DFT results

m-HfO2, vacancy–F defect pair (VO–FO), charge 0, spin 1/2, on the O site with 4 Hf at a mean 2.20 Å and the O site with 3 Hf at a mean 2.08 Å, about C1 symmetry, nucleus: Hf with 6 O at 2.04 to 2.25 Å, 3.29 Å from the atom with the most spin
functional: PBEsol on HSE06 geometries
remark: hardly checked against measurements for such a metal; the orbital term is left out, and may be large; the isotropic part lacks core polarization
Hf-177 isotropic HFCC: 31.9 MHz
dipolar ¹⁷⁷Hf hyperfine coupling constant T (A∥ = a_iso + 2T): 3.89 MHz